First-principles data

Compound  Case  Method  Remark  ΔE vs. Pca2_1 [meV per formula unit]
antipolar Pbca phase of HfO₂ with 6.25% Sn substitution on the cation sublattice  unstressed, disorder represented by a single Hf₃₀Sn₂O₆₄ quasirandom cell  LDA  not checked against measurements  -17.8
monoclinic (P21/c) Hf0.75Zr0.25O2 with uncompensated vacancies on 4.69% of the O sites  stress-free, one quasi-random Hf24Zr8O61 cell  PBEsol  not checked against measurements  -44.9
monoclinic (P21/c) Hf0.5Zr0.5O2 with Ca on 3.12% of the cation sites, compensating vacancies on 1.56% of the O sites and uncompensated vacancies on 1.56% of the O sites  stress-free, one quasi-random Zr16Hf15CaO62 cell  r2SCAN+rVV10  not checked against measurements  -24.0
La/Ta co-substituted ZrO₂ (monoclinic, P21/c) with cation fractions of 6.25% and 6.25%, respectively  unstressed, disorder represented by a single Zr₂₈La₂Ta₂O₆₄ quasirandom cell  PBEsol  not checked against measurements  -34.5
P42/nmc-phase ZrO₂ with 6.25% Ga and 6.25% Sc cation substitution, compensated by vacancies on 3.12% of the O sites  unstressed, disorder represented by a single Zr₂₈Ga₂Sc₂O₆₂ quasirandom cell  r2SCAN+rVV10  this method missed its lab check; the polar phase is strongly distorted  -33.5
titanium-doped ZrO₂, monoclinic P21/c polymorph, 12.5% cation-site doping  unstressed, disorder represented by a single Zr₂₈Ti₄O₆₄ quasirandom cell  r2SCAN+rVV10  not checked against measurements  -38.7
monoclinic (P21/c) HfO2 with uncompensated vacancies on 6.25% of the O sites  stress-free, Hf32O60 cell  HSE06 on r2SCAN+rVV10 geometries  not checked against measurements  -54.1
ZrO₂:Bi (18.8 cat%) in the monoclinic P21/c phase with compensating V_O on 4.69% of sites  unstressed, disorder represented by a single Zr₂₆Bi₆O₆₁ quasirandom cell  r2SCAN+rVV10  not checked against measurements; a more distorted form of the stress-free polar phase is lower  16.2
tetragonal (P42/nmc) phase of ZrO₂ doped with Sc on 18.8% of cation sites, with 4.69% of the O sites vacant for charge compensation  unstressed, disorder represented by a single Zr₂₆Sc₆O₆₁ quasirandom cell  PBEsol  the same calculation in r2SCAN+rVV10 missed its lab check; a more distorted form of the stress-free polar phase is lower  -54.6
t-phase HfO₂ (space group P42/nmc) with 9.38 cation% Si  unstressed, disorder represented by a single Hf₂₉Si₃O₆₄ quasirandom cell  HSE06 on r2SCAN+rVV10 geometries  the same calculation in r2SCAN+rVV10 missed its lab check; the polar phase is strongly distorted; the tetragonal cell is distorted, and is tetragonal only on average  -48.3
antipolar orthorhombic (Pbca) HfO2 with Al on 12.5% of the cation sites and compensating vacancies on 3.12% of the O sites, with the dopants filling adjacent cation planes in turn, normal to the polar phase's a axis  relaxed lattice, Hf₂₈Al₄O₆₂ simulation cell  HSE06 on r2SCAN+rVV10 geometries  not checked against measurements  17.9
Mn:HfO₂ in the non-polar Pbcn phase, with Mn on 3.12% of cation sites and compensating V_O on 1.56% of O sites  unstressed, disorder represented by a single Hf₃₁MnO₆₃ quasirandom cell  r2SCAN+rVV10  not checked against measurements  80.9